DFT results

crystal & case & functional & remark & result \\
\hline
amorphous In-Ga-Zn oxide (In:Ga:Zn = 1:1:2) & Zn atom (bonded to 4 O and 1 H; to 5 O without the defect; 1.62 Å from the defect) at an O vacancy holding one H (charge -1; as H on metal; the missing O was bonded to 1 Ga and 2 Zn; nearest metals Zn at 1.6 Å, Zn at 1.9 Å, Ga at 2.0 Å, Zn at 2.9 Å and Ga at 3.3 Å) & LAK on r2SCAN geometries & such values missed their lab check; a learned potential made the glass; it may ionize in a larger cell; metals trap two of the electrons, and in HSE06 such forms are almost never as stable as charge +1 & ⁶⁷Zn NMR quadrupolar coupling parameter C_Q 13.8 MHz \\
a-In-Zn-O (cation ratio In:Zn = 1:5) & Zn atom (neighbours O at 1.91, 1.92 and 1.94 Å; nearest metal Zn at 2.99 Å; 2.37 Å from the defect) at an O vacancy (charge +2; the missing O was bonded to 4 Zn; nearest metals Zn at 2.0 Å, Zn at 2.4 Å, Zn at 2.4 Å, Zn at 2.5 Å and Zn at 3.2 Å) & HSE06 on r2SCAN geometries & such values missed their lab check; a learned potential made the glass; includes a lasting rearrangement of the glass & ⁶⁷Zn NMR quadrupolar coupling parameter C_Q 52.5 MHz; quadrupolar asymmetry parameter ηQ 0.12 \\
amorphous InGaZnO₄ (a-InGaZnO₄) & Zn atom (bonded to 4 O at 1.92 to 2.07 Å), defect-free, quenched sample 3 & LAK on r2SCAN geometries & such values missed their lab check; a learned potential made the glass & ⁶⁷Zn NMR quadrupolar coupling parameter C_Q -14.6 MHz \\
a-In-Zn-O (cation ratio In:Zn = 2:1) & Zn atom (bonded to 4 O; 3.74 Å from the defect) at an O vacancy (charge 0; the missing O was bonded to 3 In; nearest metals In at 1.6 Å, In at 2.0 Å, In at 2.3 Å, In at 3.6 Å and In at 3.6 Å) & HSE06 on r2SCAN geometries & such values missed their lab check; a learned potential made the glass; it may ionize in a larger cell & ⁶⁷Zn NMR quadrupolar coupling parameter C_Q -18.6 MHz \\
a-Ga-Zn-O (cation ratio Ga:Zn = 1:1) & Zn atom (bonded to 4 O at 1.93 to 2.02 Å), defect-free, quenched sample 1 & LAK on r2SCAN geometries & such values missed their lab check; a learned potential made the glass & ⁶⁷Zn NMR quadrupolar coupling parameter C_Q 15.8 MHz \\
a-In-Zn-O (cation ratio In:Zn = 1:3) & Zn atom (bonded to 4 O; 3.44 Å from the defect) at an O vacancy (charge +2; the missing O was bonded to 2 In and 2 Zn; nearest metals In at 2.1 Å, Zn at 2.6 Å, Zn at 2.6 Å, In at 2.7 Å and Zn at 3.2 Å) & r²SCAN & such values missed their lab check; a learned potential made the glass; includes a lasting rearrangement of the glass & ⁶⁷Zn NMR quadrupolar coupling parameter C_Q -18.4 MHz; quadrupolar asymmetry parameter ηQ 0.86 \\
amorphous multicomponent oxide with In, Ga and Zn cations in a mole ratio of 5:1:6 & Zn atom (with a share of the trapped electrons; neighbours O at 1.97, 1.97 and 2.00 Å; nearest metal In at 2.56 Å; 2.48 Å from the defect) at an O vacancy holding one H (charge -1; as H on metal; the missing O was bonded to 2 In and 2 Zn; nearest metals Zn at 1.9 Å, In at 2.1 Å, In at 2.1 Å, Zn at 2.5 Å and In at 3.2 Å) & r²SCAN & such values missed their lab check; a learned potential made the glass; it may ionize in a larger cell; metals trap two of the electrons, and in HSE06 such forms are almost never as stable as charge +1; the sign means little, as η is near 1 & ⁶⁷Zn NMR quadrupolar coupling parameter C_Q -13.1 MHz; quadrupolar asymmetry parameter ηQ 0.91 \\
a-In-Zn-O (cation ratio In:Zn = 1:1) & Zn atom (bonded to 5 O; 3.74 Å from the defect) at an O vacancy (charge 0; the missing O was bonded to 3 In and 1 Zn; nearest metals Zn at 1.8 Å, In at 2.0 Å, In at 2.5 Å, In at 2.7 Å and Zn at 2.8 Å) & r²SCAN & such values missed their lab check; a learned potential made the glass & ⁶⁷Zn NMR quadrupolar coupling parameter C_Q 17.9 MHz; quadrupolar asymmetry parameter ηQ 0.14 \\
amorphous multicomponent oxide with In, Ga and Zn cations in a mole ratio of 1:3:6 & Zn atom (bonded to 4 O at 1.89 to 2.32 Å), defect-free, quenched sample 2 & r²SCAN & such values missed their lab check; a learned potential made the glass & ⁶⁷Zn NMR quadrupolar coupling parameter C_Q 34.6 MHz; quadrupolar asymmetry parameter ηQ 0.74 \\
amorphous multicomponent oxide with In, Ga and Zn cations in a mole ratio of 2:1:2 & Zn atom (bonded to 4 O; 3.28 Å from the defect) at interstitial H (charge -1; as a hydroxyl; nearest metals Zn at 2.6 Å, In at 2.7 Å, In at 2.7 Å, In at 2.8 Å and Zn at 3.0 Å) & r²SCAN & such values missed their lab check; a learned potential made the glass; metals trap two of the electrons, and in HSE06 such forms are almost never as stable as charge +1; includes a lasting rearrangement of the glass & ⁶⁷Zn NMR quadrupolar coupling parameter C_Q 31.4 MHz; quadrupolar asymmetry parameter ηQ 0.48 \\
amorphous multicomponent oxide with In, Ga and Zn cations in a mole ratio of 1:1:4 & Zn atom (bonded to 4 O; 3.97 Å from the defect) at interstitial H (charge +1; as a hydroxyl; nearest metals Zn at 2.3 Å, Zn at 2.4 Å, Zn at 2.5 Å, Zn at 2.6 Å and In at 2.7 Å) & r²SCAN & such values missed their lab check; a learned potential made the glass & ⁶⁷Zn NMR quadrupolar coupling parameter C_Q 16.3 MHz; quadrupolar asymmetry parameter ηQ 0.50 \\
a-Ga-Zn-O (cation ratio Ga:Zn = 1:5) & Zn atom (bonded to 5 O; 3.84 Å from the defect) at interstitial H (charge -1; as H on metal; nearest metals Zn at 1.6 Å, Zn at 1.8 Å, Zn at 1.9 Å, Zn at 3.3 Å and Zn at 3.4 Å) & HSE06 on r2SCAN geometries & such values missed their lab check; a learned potential made the glass; usually not the lowest form at this charge & ⁶⁷Zn NMR quadrupolar coupling parameter C_Q -16.9 MHz \\
amorphous multicomponent oxide with In, Ga and Zn cations in a mole ratio of 1:3:2 & Zn atom (bonded to 4 O; 3.59 Å from the defect) at an O vacancy holding one H (charge -1; as H on metal; the missing O was bonded to 1 In, 1 Ga and 2 Zn; nearest metals Ga at 1.5 Å, Zn at 1.9 Å, Zn at 2.6 Å, In at 2.7 Å and Ga at 3.6 Å) & HSE06 on r2SCAN geometries & such values missed their lab check; a learned potential made the glass; it may ionize in a larger cell; metals trap two of the electrons, and in HSE06 such forms are almost never as stable as charge +1 & ⁶⁷Zn NMR quadrupolar coupling parameter C_Q 23.1 MHz \\
amorphous In-Ga-Zn oxide (In:Ga:Zn = 2:1:1) & Zn atom (bonded to 4 O; 3.86 Å from the defect) at an O vacancy holding one H (charge +1; as H on metal; the missing O was bonded to 1 Ga and 2 Zn; nearest metals Ga at 1.9 Å, Zn at 2.0 Å, Zn at 2.8 Å, Zn at 3.0 Å and Zn at 3.3 Å) & r²SCAN & such values missed their lab check; a learned potential made the glass & ⁶⁷Zn NMR quadrupolar coupling parameter C_Q 25.0 MHz; quadrupolar asymmetry parameter ηQ 0.74 \\
amorphous multicomponent oxide with In, Ga and Zn cations in a mole ratio of 1:4:1 & Zn atom (bonded to 4 O; 3.42 Å from the defect) at an O vacancy (charge +2; the missing O was bonded to 1 In and 2 Ga; nearest metals Ga at 2.6 Å, In at 2.7 Å, Ga at 3.1 Å, Ga at 3.3 Å and Zn at 3.4 Å) & HSE06 on r2SCAN geometries & such values missed their lab check; a learned potential made the glass; includes a lasting rearrangement of the glass & ⁶⁷Zn NMR quadrupolar coupling parameter C_Q 22.6 MHz \\